DFT results

We ran MS0 on a sheet of VPt2S4Te2 [C2/m] (2 layers) (remark: doubtful) and found that its spin polarisation of the electronic states near the Fermi level is 67.64 %.